| Compound | Symmetry | System | Functional | Remark | Result |
|---|---|---|---|---|---|
| SnInAg₆ | P6̄m2, no. 187 | - | LDA | - | volume 17.3 Å³ per atom |
| half-Heusler NiZnSb | - | - | MACE-MPA-0 (machine-learned potential) | - | volume 17.7 Å³ per atom |
| KBTiO4 | I-4 | - | PET-OMat-S (machine-learned potential) | doubtful: the cell is unstable against strain in DFT | shear modulus (Hill average) 23.81 GPa; Young's modulus (Hill average) 62.41 GPa; elastic constant C11 116.3 GPa; elastic constant C12 11.62 GPa; elastic constant C13 32.83 GPa; elastic constant C33 107.8 GPa |
| GeSi₃C₃Sn | Amm2, no. 38 | - | HISS | - | bulk modulus 161 GPa |
| Na₂K₂OSe | P4mm, no. 99 | (100) plane strained biaxially by +1.6% | vdW-DF-cx | - | energy relative to the unstrained cell 1.984 meV/atom; mean in-plane stress, positive in tension 0.905 GPa |
| Al₅GaN₃P₃ | P3m1, no. 156 | - | LDA | doubtful: it includes the strain energy of another functional's geometry | energy of formation -0.90 eV per atom |
| Ni₂FeTe₄ | C2/m, no. 12 | at 7.5 gigapascals | r2SCAN | - | calculated band gap 0.00 eV |
| CuRu₃V₂ | P4/mmm, no. 123 | - | r2SCAN | - | resistivity from phonons at 300 K (in the basal plane) 14.03 μΩ cm; resistivity from phonons at 300 K (along c) 18.77 μΩ cm; electron-phonon coupling constant λ 0.225; electrons' mean free path at 300 K 12.47 nm |
| Ba3SrC8 | C2 | - | LDA | - | volume 21.0 Å³ per atom |
| WTi₂C₂Si | P6₃mc, no. 186 | - | N12 | - | volume 11.4 Å³ per atom |
| GeB₂Se₄ | I422, no. 97 | - | PET-OMat-S (machine-learned potential) | - | lowest optical phonon at the zone centre (negative if imaginary) -90.57 cm⁻¹ |
| Mo₄W₃Ta | Pmmm, no. 47 | lattice fixed to that of TaNb₃Mo₄ | LDA (VWN) | - | density of states within about 0.2 eV of the Fermi level 0.551 states/eV per atom |
| Ce₃LiNa₂S₆ | C2/m, no. 12 | - | PET-OMat-S (machine-learned potential) | - | transverse speed of sound in a polycrystal 2.451 km/s; elastic Debye temperature 279.7 K |
| CuInGe2O6 | R3 | - | LDA | - | density of states within about 0.2 eV of the Fermi level 0.666 states/eV per atom |
| Ga₃AlGeO₈ | Cm, no. 8 | - | PBEsol | - | static permittivity 10.2 |
| In₃Lu₆PN₂ | C2/m, no. 12 | - | vdW-DF2 | - | density of states within about 0.4 eV of the Fermi level 0.413 states/eV per atom |